DFT results

Calculations on hexagonal SrPdIn in P-62m, #189 with GGA-PBEsol yield a K_0 of 61 GPa.
Calculations on tetragonal Pt5GaAs in P4/mmm, #123 with r²SCAN yield a cell volume per atom of 15.8 Å³ per atom.